Simulation summary

compound	symmetry	theory	remark	result
AgCdGaTe3	Cc, No. 9	HSE	-	strongest infrared line in HSE06 176 cm⁻¹; strength of the strongest infrared line in HSE06 141 km/mol per formula unit; strength per volume of all the infrared lines in HSE06 3.93 km/mol per Å³; share of the strongest infrared line in the strength of all, in HSE06 18 %; highest vibration at Γ, without the longitudinal shift, in HSE06 216 cm⁻¹
AgCrF6	P-1, No. 2	HSE	relaxed again to a b axis 6% longer than its try's, with a line 90% as strong at 500 cm⁻¹	strongest infrared line in HSE06 522 cm⁻¹
Y3MoO6	R-3, No. 148	HSE	-	strongest infrared line in HSE06 348 cm⁻¹; strength of the strongest infrared line in HSE06 1683 km/mol per formula unit; strength per volume of all the infrared lines in HSE06 57.77 km/mol per Å³; share of the strongest infrared line in the strength of all, in HSE06 21 %; highest vibration at Γ, without the longitudinal shift, in HSE06 641 cm⁻¹
Cd4BeTe5	I-4, No. 82	HSE	-	strongest infrared line in HSE06 412 cm⁻¹; strength of the strongest infrared line in HSE06 672 km/mol per formula unit; strength per volume of all the infrared lines in HSE06 5.85 km/mol per Å³; share of the strongest infrared line in the strength of all, in HSE06 36 %; highest vibration at Γ, without the longitudinal shift, in HSE06 412 cm⁻¹
Na3HgF7	Cm, No. 8	HSE	with a line 84% as strong at 421 cm⁻¹	strongest infrared line in HSE06 463 cm⁻¹
NiTeO4	P2_1/c, No. 14	HSE	with a line 91% as strong at 686 cm⁻¹	strongest infrared line in HSE06 666 cm⁻¹
PON (phosphorus oxynitride)	I2_12_12_1, No. 24	HSE	-	strongest infrared line in HSE06 1280 cm⁻¹; strength of the strongest infrared line in HSE06 1316 km/mol per formula unit; strength per volume of all the infrared lines in HSE06 107.46 km/mol per Å³; share of the strongest infrared line in the strength of all, in HSE06 32 %; highest vibration at Γ, without the longitudinal shift, in HSE06 1315 cm⁻¹
CuTi2O2(PO4)2	P21/c	HSE	with a line 87% as strong at 1058 cm⁻¹	strongest infrared line in HSE06 712 cm⁻¹
Zn3BeS4	I-42m, No. 121	HSE	-	strongest infrared line in HSE06 504 cm⁻¹; strength of the strongest infrared line in HSE06 1076 km/mol per formula unit; strength per volume of all the infrared lines in HSE06 19.95 km/mol per Å³; share of the strongest infrared line in the strength of all, in HSE06 37 %; highest vibration at Γ, without the longitudinal shift, in HSE06 521 cm⁻¹
MnO2	I4/m	HSE	with a line 98% as strong at 536 cm⁻¹	strongest infrared line in HSE06 488 cm⁻¹
AgAlCl4 (silver tetrachloroaluminate)	I-4, No. 82	HSE	relaxed again to an a axis 10% longer than its try's	strongest infrared line in HSE06 482 cm⁻¹; strength of the strongest infrared line in HSE06 536 km/mol per formula unit; strength per volume of all the infrared lines in HSE06 5.32 km/mol per Å³; share of the strongest infrared line in the strength of all, in HSE06 52 %; highest vibration at Γ, without the longitudinal shift, in HSE06 482 cm⁻¹
Li2NiMn(PO4)2	P2_1/m, No. 11	HSE	with a line 92% as strong at 959 cm⁻¹	strongest infrared line in HSE06 1041 cm⁻¹